We ran LAK on cubic perovskite lanthanum iron oxide (remark: doubtful: it includes the strain energy of another functional's geometry) and found that its energy relative to the P4/mbm phase is 53.39 meV atom⁻¹.